Calculated properties

1. Ta3Sc6C6S2Br in P-3m1, no. 164: DFT-r2SCAN formation enthalpy -1.2 eV/atom